First-principles data

We ran r2SCAN+rVV10 on K8Ag4InAl3As8 in No. 111 and found that its mean atomic volume is 24.9 Å³/atom. We ran r2SCAN+rVV10 on trifluoramine in No. 160 and found that its mean atomic volume is 13.5 Å³/atom.